{"formula": "Pd3 Pt4 Si1", "sg": "I4/mmm", "xc": "HSEsol", "cell volume per atom [Å³ per atom]": 14.2}
{"formula": "Mg1 Te4 Y2", "sg": "R-3m", "xc": "HSE06+D3", "crystallographic density Dx [g/cm3]": 5.259, "average nearest-neighbor distance [Å]": 2.963, "a-axis length [Å]": 4.308, "length of lattice vector c [Å]": 41.99, "average distance from the Y site to its 6 nearest neighbors [Å]": 3.087}
{"formula": "Bi3 Cs1 Mg4", "sg": "P4/mmm", "xc": "DFT-r2SCAN", "cell volume per atom [Å³ per atom]": 33.9}
{"formula": "ScMnNiPt", "sg": "F-43m", "case": "on the lattice of ScMnRhPt", "xc": "rMS-RPBEl", "density of states within about 0.2 eV of the Fermi energy [states/eV per atom]": 0.653, "Fermi-surface average of vF [10⁵ m/s]": 5.143, "spin polarization near EF [%]": -21.42, "largest single-site spin moment (m_max) [Bohr magnetons]": 4.079}
{"formula": "Ca1 Mg2 Sr3", "sg": "P4/mmm", "xc": "PET-OMAD-S (machine-learned potential)", "ΔHf [eV/atom]": -0.03}
{"formula": "Cu2 Eu2 Ge1 Si1", "sg": "P-6m2", "xc": "HISS", "remark": "doubtful: it relaxed to a cell whose proportions differ from the given one's by over 8%", "lowest zone-center optical phonon frequency (negative if imaginary) [cm^-1]": 68.28}
{"formula": "B4 La1 Zr1", "sg": "P6/mmm", "xc": "DFT-r2SCAN", "bulk modulus [GPa]": 176}
{"formula": "rhombohedral Bi", "sg": "R-3m", "case": "+1.5% strain applied along the [1-100] axis", "xc": "BEEF-vdW", "lowest zone-center optical phonon frequency (negative if imaginary) [cm^-1]": 76.95}
{"formula": "Al1 In2 N1 Sb2", "sg": "P3m1", "xc": "DFT-HSE06", "bulk modulus [GPa]": 58}
{"formula": "Ca2 In1 Sn1", "sg": "P4/mmm", "xc": "DFT-PBEsol", "lowest zone-center optical phonon frequency (negative if imaginary) [cm^-1]": 45.61}
{"formula": "Li3 Nb1 O4", "sg": "I4/mmm", "case": "(110) biaxial strain, ε = -0.75%", "xc": "DFT-PBEsol", "lowest zone-center optical phonon frequency (negative if imaginary) [cm^-1]": -114.6}
{"formula": "MgHg2Pb2S5", "sg": "Imm2", "xc": "DFT-PBEsol", "remark": "without LO-TO splitting", "highest-frequency Γ mode without LO–TO splitting [cm^-1]": 341}
{"formula": "Mg1 Pb2 Se4 Sn1", "sg": "P2/m", "case": "+2.25% strain applied along the [010] axis", "xc": "DFT-PBEsol", "remark": "without LO-TO splitting", "highest-frequency Γ mode without LO–TO splitting [cm^-1]": 178}
{"formula": "Hf1 N6 Ti5", "sg": "P-3m1", "xc": "vdW-DF3-opt1", "density of states within about 0.4 eV of the Fermi energy [states/eV per atom]": 0.391}
{"formula": "Ag1 Na1 Se1", "sg": "Cmme", "xc": "DD-RSH-CAM", "computed direct band gap [eV]": 3.971}
{"formula": "ScSeF", "sg": "C2/m", "case": "+1.5% biaxial strain in the (001) plane", "xc": "G0W0+BSE", "Eb^exc of the direct-exciton ground state [eV]": 0.354, "real part of the complex refractive index at 589 nm with excitonic effects": 2.538}